ZnCuRhSc in I-4m2 was studied in r2SCAN meta-GGA, where its Zn quadrupolar coupling constant C_Q (absolute value) equals 6.29 MHz and its highest Zn NQR frequency equals 1.89 MHz. ScMg2Au3 in P4/mmm was studied in r2SCAN meta-GGA, where its Mg quadrupolar coupling constant C_Q (absolute value) equals 0.225 MHz and its highest Mg NQR frequency equals 0.068 MHz. Within r2SCAN meta-GGA, Mg2KCs3F9 in P-3m1 is found to have a Mg quadrupolar coupling constant C_Q (absolute value) of 0.896 MHz and a highest Mg NQR frequency of 0.269 MHz. Within r2SCAN meta-GGA, La4Ni2InB6 in R-3m is found to have an In quadrupolar coupling constant C_Q (absolute value) of 153 MHz, a highest In NQR frequency of 25.5 MHz, an EFG V_zz (B) of 0.73 ×10²¹ V/m², an EFG asymmetry parameter η at the B site of 0.18, a B quadrupolar coupling constant C_Q (absolute value) of 0.719 MHz and a highest B NQR frequency of 0.361 MHz. NbNaRb2S4 in P-1 was studied in r2SCAN+rVV10, where its Nb quadrupolar coupling constant C_Q (absolute value) equals 18.9 MHz and its highest Nb NQR frequency equals 3.03 MHz. Ba2NiPd in R3m was studied in r2SCAN+rVV10, where its Pd quadrupolar coupling constant C_Q (absolute value) equals 101 MHz and its highest Pd NQR frequency equals 30.3 MHz. Within r2SCAN+U, MoMnF6 in R-3 is found to have a Mo quadrupolar coupling constant C_Q (absolute value) of 9.21 MHz, a highest Mo NQR frequency of 2.76 MHz, an EFG V_zz (F) of 9.69 ×10²¹ V/m² and an EFG asymmetry parameter η at the F site of 0.20. Within r2SCAN meta-GGA, Ga2Co3Ta in P-3m1 is found to have a Ga quadrupolar coupling constant C_Q (absolute value) of 2.24 MHz and a highest Ga NQR frequency of 1.12 MHz. LiBrO4·3H2O in P6_3mc was studied in r2SCAN+rVV10, where its H quadrupolar coupling constant C_Q (absolute value) equals 0.270 MHz, its highest H NQR frequency equals 0.211 MHz, its EFG V_zz (Br) equals -0.51 ×10²¹ V/m², its EFG asymmetry parameter η at the Br site equals 0.00, its Br quadrupolar coupling constant C_Q (absolute value) equals 3.79 MHz and its highest Br NQR frequency equals 1.89 MHz. C5H5CuIN3O2 in P2_1/c was studied in r2SCAN+rVV10, where its I quadrupolar coupling constant C_Q (absolute value) equals 424 MHz and its highest I NQR frequency equals 119 MHz. Within r2SCAN+rVV10, Hg2Cr2O8·H2O in C2/c is found to have a H quadrupolar coupling constant C_Q (absolute value) of 0.261 MHz and a highest H NQR frequency of 0.204 MHz. CuPd2La3 in P4/mmm was studied in r2SCAN meta-GGA, where its Cu quadrupolar coupling constant C_Q (absolute value) equals 8.07 MHz and its highest Cu NQR frequency equals 4.03 MHz. HfB (hafnium monoboride) in Cmcm was studied in r2SCAN meta-GGA, where its B quadrupolar coupling constant C_Q (absolute value) equals 0.343 MHz and its highest B NQR frequency equals 0.176 MHz. Ti10GeSb6 in P-31m was studied in r2SCAN meta-GGA, where its Sb quadrupolar coupling constant C_Q (absolute value) equals 131 MHz and its highest Sb NQR frequency equals 35.7 MHz. GaPtNiSc in P-6m2 was studied in r2SCAN meta-GGA, where its Ga quadrupolar coupling constant C_Q (absolute value) equals 40.3 MHz and its highest Ga NQR frequency equals 20.2 MHz. LaCu2Zn in Pnma was studied in r2SCAN meta-GGA, where its Zn quadrupolar coupling constant C_Q (absolute value) equals 9.65 MHz and its highest Zn NQR frequency equals 2.77 MHz.